At the PET-OMat-S (machine-learned potential) level, FeCd13 (C2/m) (+3% uniaxial strain along [010]) shows a cell volume per atom of 22.0 Å^3/atom.